Calculated properties

| crystal | symmetry | case | method | remark | result |
|---|---|---|---|---|---|
| BH2OC(CF3)(CHC(CF3)(O)) adsorbed on Rh(100) | - | - | rev-vdW-DF2 | this method missed its lab check on binding energies; a lower, chelated state may have been missed; some starts fell apart, so it may be short-lived | ΔG_ads (harmonic approximation, 200 °C, 10 Pa) -1.25 eV; ΔG_ads (harmonic approximation, 300 °C, 10 Pa) -0.95 eV; ΔG_ads (harmonic approximation, 400 °C, 10 Pa) -0.66 eV |
| Al(CH3)I on the Al/Cu-terminated (101) facet of the θ phase of CuAl2 | - | - | optB88-vdW//rev-vdW-DF2 | the same calculation in rev-vdW-DF2 missed its lab check | E_f (vs. Al(s), CH4(g), HI(g), H2(g)) -1.57 eV |
| supported Sn_2 cluster on a single layer of MoTe2 | - | best structure from the search, no reaction with the substrate | rev-vdW-DF2 | the same calculation in r2SCAN+rVV10 missed its lab check; the program warned about an electronic state | binding energy per atom relative to free atoms (positive = bound) 2.04 eV |
| reaction SiH3CH3* → CH3* + SiH3* on Si-terminated NbSi2(10-12) precovered with 7.8 CH3O per nm² | - | simulation cell of 1.53 nm² in the surface plane | harmonic transition-state theory on rev-vdW-DF2 | this method missed its lab check on clean surfaces' barriers; the surface itself rearranges; an adsorbed state may be short-lived; the layer rearranges into a higher form than its reference, and a lower one may exist; only an estimate, as no saddle converged | decadic logarithm of the forward rate coefficient in s⁻¹ at 200 °C -14.4; decadic logarithm of the forward rate coefficient in s⁻¹ at 300 °C -10.2; decadic logarithm of the forward rate coefficient in s⁻¹ at 400 °C -7.3 |
| zinc-blende ZnS(110) with a monolayer of H2S (one per top-layer Zn) that is one-third dissociated to SH and H | - | Si atom (in Cl5Si2; bonded to 3 Cl and Si) of the adsorbed product of the step S-H* + Si2Cl6 → S-Si(SiCl3)Cl2* + HCl (SiCl3 = trichlorosilyl), θ = 0.82 nm⁻² | HSE06 ΔSCF on r²SCAN+rVV10 geometries | its lab check passed, but had no case like this; the surface is metastable, as it has a lower form; the product may have lower forms | Si 2p3/2 binding energy (referenced to the vacuum level of the adsorbate-free surface, calibrated to one measured line) 107.86 eV |
| α-cristobalite SiO2(101) surface with 4.9 single silanols/nm² | - | etch step (*NH)Si(CH3)3 + HCl(g) → *NH2 + SiCl(CH3)3(g) (HCl breaking the last Si-N back bond), periodic slab with a lateral area of 1.63 nm² | RPBE//r²SCAN+rVV10 | r2SCAN+rVV10 missed its lab check on barriers; a higher saddle may lie on the way; the saddle covers only a later part of the step; the saddle covers only part of the step | reverse activation energy relative to the adsorbed products 1.26 eV |
| amorphous oxide with a metal composition of In:Ga:Zn = 3:1:2 | - | O atom (of a hydroxyl; neighbours Ga at 1.92 Å (which has 4 O), Zn at 2.21 Å (3 O), In at 2.23 Å (6 O); H at 1.007 Å; 1.01 Å from the defect) at interstitial H (charge -1; as a hydroxyl; nearest metals Ga at 2.3 Å, Zn at 2.6 Å, In at 2.7 Å, Ga at 2.8 Å and In at 2.8 Å) | LAK ΔSCF on r²SCAN geometries | a learned potential made the glass; it may ionize in a larger cell; metals trap two of the electrons, and in HSE06 such forms are almost never as stable as charge +1; without the cell's charged background, about 0.2 eV higher per unit of positive charge | O 1s binding energy relative to the average for oxygen in the defect-free film 1.87 eV |
| clean Ir(111) single-crystal surface | - | ordered monolayer of the phosphonic acid C11H23O3P (R-PO(OH)2 → RPO3H* + ½ H2, R = undec-10-enyl), 5.24 molecules/nm², 1 per cell | optB88-vdW on rev-vdW-DF2 geometries | not checked against measurements; noisy by about 0.05 eV | work function of the bare surface 5.77 eV |
| 2H-MoSe2 (space group P63/mmc) with Cl replacing 1% of the Se atoms (3.2×10²⁰ cm⁻³) | - | bulk van der Waals crystal, ordered neutral dopants, lattice fixed at undoped-host r2SCAN+rVV10 values, 3m site, without spin-orbit coupling | r²SCAN on r²SCAN+rVV10 geometries | the same calculation in HSE06 missed its lab check; another form is close in energy, and other methods may prefer it; the sampled k-points may miss some valleys | optical effective mass of the conduction electrons 0.635 m_e; bare plasma frequency ωp 0.837 eV |
| Si–N bond cleavage in the silicon nitride cluster model Si(OH)F2-NHSiH3 by HF with HCl in aqueous solution | - | reactants plus 3 explicit H2O, preformed etchant complex conc. 1 M, associative mechanism | r²SCAN-D4/SMD//B3LYP-D4 | this method missed its lab check; ωB97M-V's Si-N barriers are far below those from measured etch rates | ΔG‡ at 25 °C (maximum rise in G from the reactants or any prior minimum) 41.0 kJ mol⁻¹; log10 of the per-bond transition state theory rate in s⁻¹ at 25 °C with 1 M preformed etchant complex 5.6 |
| zinc-blende BN | - | vanadium replacing B, total magnetic moment 0 μB for q = +2 and 1 μB for q = +1 | DD-r²SCAN | such values missed their lab check | Franck–Condon energy EFC in final charge state +2, from the ground-state geometry of initial charge state +1 0.55 eV; Huang–Rhys factor for lattice relaxation after the charge-state change +1 → +2, evaluated in charge state +2 4.8; ħΩ (charge +2, +2/+1 configuration coordinate) 104 meV; Franck–Condon energy EFC in final charge state +1, from the ground-state geometry of initial charge state +2 0.59 eV; Huang–Rhys factor for lattice relaxation after the charge-state change +2 → +1, evaluated in charge state +1 5.0; ħΩ (charge +1, +2/+1 configuration coordinate) 109 meV |
| Si(111) surface with each topmost Si atom capped by a single OH | - | etch step (*Si)3Si(OH) + HCl(g) → (*Si)3SiCl + H2O(g) (HCl replacing OH), periodic slab with a lateral area of 1.15 nm² | r²SCAN+rVV10 | the saddle covers only a later part of the step | zero-point energy correction to the barrier relative to the adsorbed reactant 0.06 eV |
| ZnTe | F-43m | complex of Cl replacing Te and interstitial H, charge state 0, C_2v symmetry | PBEsol at r²SCAN's lattice | - | mean bond length d_H–Zn from the defect H to its 2 nearest Zn atoms (64-atom host supercell, 1×1×1 k-mesh) 1.727 Å; mean bond length d_Cl–Zn from the defect Cl to its 2 nearest Zn atoms (64-atom host supercell, 1×1×1 k-mesh) 2.384 Å |
| zinc-blende-type Zn0.67Mg0.33O alloyed with Ce, with cation-site fractions of 2.08% Ce and 2.08% compensating vacancies | - | fully relaxed, single Zn30Mg16CeO48 SQS | DFT-LDA | not checked against measurements | lattice constant a 4.500 Å |
| AlCl3 adsorbed on the mixed aluminum/cobalt-terminated (110) face of CoAl already covered with 3.3 CH2CHCH2 species per square nanometer | - | simulation cell of 0.91 nm² in the surface plane | rev-vdW-DF2 | - | nearest surface Co distance from adsorbate Al 2.35 Å; nearest-neighbor distance from adsorbate Al to surface Al 3.11 Å; nearest surface Co distance from adsorbate Cl 2.35 Å; longest aluminum-chlorine bond length in the adsorbate 2.30 Å |
| amorphous oxide with a metal composition of In:Ga:Zn = 2:1:3 | - | O atom (bonded to 2 In and 2 Zn; 3.79 Å from the defect) at an O vacancy (charge 0; the missing O was bonded to 2 In and 2 Zn; nearest metals Zn at 1.4 Å, In at 1.8 Å, Zn at 1.9 Å, In at 2.5 Å and In at 3.5 Å) | r2SCAN meta-GGA | such values missed their lab check; a learned potential made the glass | NQCC C_Q for ¹⁷O 2.44 MHz; EFG tensor asymmetry 0.46 |
| InGaZnO4 | P2/m | complex of Al replacing Ga and an O self-interstitial, Ga and Zn ordered in rows, charge -2, C1 symmetry, local vibrational mode: the 2nd highest of 3 found about its light atoms | r2SCAN meta-GGA | its lab check passed, but had no case like this; the structure may be metastable in r2SCAN; may lie within the host's longitudinal optical band | ¹⁶O → ¹⁸O isotope shift of the harmonic frequency for an O atom 1.80 Å from the defect Al atom -6.2 1/cm |
| Pt_2 on hydroxylated m-HfO2(-111) (2.3 terminal and 2.3 bridging OH groups per nm²) | - | best structure from the search, no reaction with the substrate | r²SCAN+rVV10 | this method missed its lab check; rests on an intact structure that is metastable against reacting with the surface | Eb/n relative to isolated adatoms (positive = attractive) -0.33 eV; ΔE for detaching one adatom to infinite separation on the surface -0.67 eV; formation energy per atom with respect to bulk metal 2.56 eV; binding energy per atom relative to free atoms (positive = bound) 3.55 eV |
| amorphous Hf2Si2O5N2 | - | reaction Si-N + HCl → Si-Cl + H-N of one molecule with one Si-N bond, at one 1.75 Å bond picked for a low transition state, with the attacked Si bonded to 2 O and 2 N, and the leaving N to 3 Si at angles of 110° and 120° to the bond | PBE0-D3(BJ) on r²SCAN+rVV10 geometries | a learned potential made the glass; the attacked bond doesn't fully break; a higher saddle may lie on the way | computed supercell bandgap at the Γ point in the transition state 4.95 eV |
| additional F atom in a-Ir45Ta55 | - | averaged over supercells, no ZPE correction | r2SCAN meta-GGA | not checked against measurements; a site's energy may be too low, if the glass itself settled; a most stable site has a host atom moved to another place, and a lower one may have been missed; the search's rougher settings may have chosen the wrong site or path; a learned potential made the glass | lowest site solution energy per atom referenced to gaseous F2 -2.86 eV |
| diamond-cubic Ge | Fd-3m | Hg at a substitutional site, at the measured lattice, charge -1, spin 1/2, about Cs symmetry, nucleus: Ge with 3 Ge at 2.42 to 2.44 Å and 1 Hg at 2.59 Å, with the most spin | PBEsol on HSE06 geometries | probably depends on the cell's size; sensitive to the k-mesh; the isotropic part lacks core polarization | ⁷³Ge isotropic HF parameter a -24.9 MHz; anisotropic ⁷³Ge hyperfine coupling constant b (A∥ = a + 2b) -7.24 MHz |
| (10-10)-oriented β-Si3N4 with 4.5 NH2 and 4.5 NH surface species per nm² | - | band of the scissor of NH2 bonded to Si (4 modes per cell) at the reacting site before the step N-H* + Hf(NMe2)4 → N-Hf(NMe2)3* + HNMe2, lateral cell size 1.3 nm² | r²SCAN+rVV10 | such values missed their lab check in r2SCAN+rVV10 | intensity-weighted harmonic frequency ΣI_iω_i/ΣI_i 1583 1/cm; harmonic frequency with H replaced by D 1178 1/cm |
| amorphous Ga-Zn mixed oxide with a molar Ga-to-Zn ratio of 2:1 | - | O atom (neighbours Ga at 1.89 Å (which has 4 O), Zn at 1.91 Å (3 O), Ga at 2.03 Å (3 O); 2.69 Å from the defect) at an O vacancy (charge 0; the missing O was bonded to 2 Ga and 1 Zn; nearest metals Ga at 1.5 Å, Ga at 1.7 Å, Zn at 2.6 Å, Zn at 3.2 Å and Ga at 3.6 Å) | LAK on r²SCAN geometries | such values missed their lab check; a learned potential made the glass | NQCC C_Q for ¹⁷O 6.44 MHz; EFG tensor asymmetry 0.80 |
| tetragonal SrTiO3 | I4/mcm | Os replacing Ti, charge +1, spin 3/2, about C1 symmetry, nucleus: Ti with 6 O at 1.87 to 2.04 Å, 3.93 Å from the atom with the most spin, mean of 3 alike | DD-PBE0 on HSE06 geometries | some of the distortion may be the host's own | net unpaired spin inside the atomic Voronoi polyhedron 0.012 electrons |
| vitreous GeO2 | - | one NH3 molecule, lowest-energy site in one cell, centered 2.49 Å from the nearest atom of the pristine glass, shortest contact H–O 1.98 Å | PBE0-D3(BJ) on r²SCAN+rVV10 geometries | not checked against measurements; a learned potential made the glass | energy of solution from the gas phase (negative if energetically favourable) -1.09 eV |
| thermal atomic layer deposition of TiSi2 from TiI4 followed by SiH4 and then H2 on the Si/Ti-terminated (131) surface of C54-TiSi2 (indexed with a < b < c) | - | doses: 10 Pa for 2 s then 100 Pa for 10 s then 100 Pa for 10 s, with 5 s purges | a mean-field microkinetic model on rev-vdW-DF2 (worse than guessing on published processes) | this model missed its lab check; some by-products' volatility is assumed; saturation is unsure, as dense layers rebuild the surface; rests on which adsorbates are assumed to crowd each other; by-products leave only because the model's crowding weakens their binding | low-temperature edge of the ALD window for temperatures scanned from 50 to 400 °C 300 °C; high-temperature end of the ALD window for a scan from 50 to 400 °C 400 °C |
| *CH3N(CH)CH2CH(CH3)O + *O → *CH3N(C)CH2CH(CH3)O + *OH on Ni(111) | - | - | RPBE//rev-vdW-DF2 | not checked against measurements | surface reaction energy ΔE, each adsorbate in its own cell -0.54 eV |
| pristine bixbyite-type In2O3(111) | - | Si atom (in ClH2Si; bonded to 2 H and Cl, and to O of the surface) of reacted SiH2Cl2 (split into ClH2Si (on O) and Cl (on In)), θ = 0.56 nm⁻² | r²SCAN+rVV10 | other products may be lower | Si-H bond distance 1.47 Å; Si-Cl bond distance 2.13 Å; bond length between adsorbate Si and surface O 1.62 Å; Δz above the uppermost heavy atom of the adsorbate-free surface 1.7 Å |
| 4H-SiC | - | complex of Ti replacing Si and a C vacancy, lowest-energy structure taken separately for each charge | r2SCAN meta-GGA | the spin is unsure; not checked against measurements | lowest eigenvalue of the elastic dipole tensor in charge state 0 (positive for lattice expansion) -7.7 eV; middle principal value of the elastic dipole tensor Pij at q = 0 (positive = expands the crystal) -1.8 eV; largest eigenvalue of the defect force-dipole tensor at charge 0 (positive when the defect expands the lattice) 12.1 eV |
| bare β-Mo2N(001) | - | ordered monolayer of the phosphonic acid C6H7O3P (R-PO(OH)2 → RPO3H* + ½ H2, R = phenyl), 3.69 molecules per nm², 2 per cell | optB88-vdW on rev-vdW-DF2 geometries | not checked against measurements; r2SCAN+rVV10's magnetism here may be an artefact; the uncoated surface has a lower, rebuilt form; protons moved, so the layer isn't quite the equation's product | reaction energy per molecule relative to the uncoated surface and gas-phase molecules (negative = favorable) -3.85 eV |
| gaseous BaCl | - | name: barium monochloride | binary-encounter-Bethe (BEB) theory on G0W0 levels//ωB97X-D3(BJ) | not checked against measurements; too low, as an outer core shell is left out | electron-impact total ionization cross section (TICS) at 8 eV 2.65 Å²; electron-impact total ionization cross section (TICS) at 10 eV 3.75 Å²; electron-impact total ionization cross section (TICS) at 12 eV 5.10 Å²; electron-impact total ionization cross section (TICS) at 15 eV 6.88 Å²; electron-impact total ionization cross section (TICS) at 20 eV 8.66 Å²; electron-impact total ionization cross section (TICS) at 30 eV 10.1 Å² |
| the reaction TiI4* → TiI3* + I* on Al-terminated γ-TiAl(110) precovered with 17.5 Al per nm² | - | 1.37 nm² cell | RPBE//rev-vdW-DF2 | DFT didn't follow the whole path | transition-state energy referenced to the vapour-phase reactant -0.56 eV |